DFT (r2SCAN) gives CdSnSiGeO7 (space group P1) a longest distance from O to its first shell of neighbours of 1.763 Å. DFT (PBE) predicts that SnSiO$_{4}$ (space group P2$_{1}$) (uniaxial strain ε = +4.5% along [010]) has a longest distance from O to its first shell of neighbours of 1.986 Å. DFT (PBEsol) gives Pb$_{4}$HfZrSn$_{2}$O$_{12}$ (space group Amm2) a longest distance from O to its first shell of neighbours of 2.206 Å. DFT (PBE) gives the magnesium scandium yttrium oxide MgScYO$_{4}$ (space group Aem2) (P = 12 GPa) a longest distance from O to its first shell of neighbours of 2.236 Å and a change in volume of -9.801 %. DFT (r2SCAN) predicts that the tantalum vanadium oxide TaVO$_{5}$ (space group Cmmm) (P = 4.5 GPa) has a longest distance from O to its first shell of neighbours of 1.912 Å and a change in volume of -3.026 %. DFT (PBEsol) gives Nb3WO8 (space group C2/m) (+1.5% uniaxial strain along [010]) a longest distance from O to its first shell of neighbours of 2.076 Å and a mean transverse strain of -0.439 %. DFT (PBE) predicts that strontium hafnate (SrHfO$_{3}$) (space group Imma) ((001) in-plane biaxial strain of -3%) has a longest distance from O to its first shell of neighbours of 2.089 Å and a strain normal to the (001) plane of 1.892 %. DFT (PBE) gives the hafnium titanium oxide HfTi$_{3}$O$_{8}$ (space group P2) ((001) in-plane biaxial strain of +1.5%) a longest distance from O to its first shell of neighbours of 2.223 Å and a strain normal to the (001) plane of -1.247 %. DFT (PBE) gives Na2LiCo3O6 (space group C2/m) (+3% biaxial strain in the (001) plane) a longest distance from O to its first shell of neighbours of 1.997 Å and a strain normal to the (001) plane of -2.562 %. DFT (PBEsol) predicts that GeSi2O6 (space group C222) (+3% uniaxial strain along [001]) has a longest distance from O to its first shell of neighbours of 1.734 Å and a mean transverse strain of -1.297 %. PBE+D3(BJ) gives HfGe$_{2}$TiO$_{8}$ (space group Pmm2) (uniaxial strain ε = +2% along [010]) a longest distance from O to its first shell of neighbours of 2.229 Å and a mean transverse strain of -0.435 %. DFT (PBEsol) gives BaPbZr2O6 (space group Amm2) a longest distance from O to its first shell of neighbours of 2.189 Å. DFT (PBE) predicts that HfNb3O8 (space group Immm) (-3% biaxial strain in the (001) plane) has a longest distance from O to its first shell of neighbours of 2.128 Å and a strain normal to the (001) plane of 1.495 %. DFT (r2SCAN) gives SnGe$_{2}$SiO$_{8}$ (space group C2/m) ((001) in-plane biaxial strain of -1%) a longest distance from O to its first shell of neighbours of 2.028 Å and a strain normal to the (001) plane of 1.050 %. DFT (PBE) gives the cobalt vanadium oxide CoVO$_{4}$ (space group Cmmm) ((100) in-plane biaxial strain of -1%) a longest distance from O to its first shell of neighbours of 1.897 Å and a strain normal to the (100) plane of 0.417 %. DFT (PBEsol) predicts that the calcium titanium tin oxide Ca$_{2}$TiSnO$_{6}$ (space group Pmm2) (P = 4 GPa) has a longest distance from O to its first shell of neighbours of 2.067 Å and a change in volume of -2.986 %.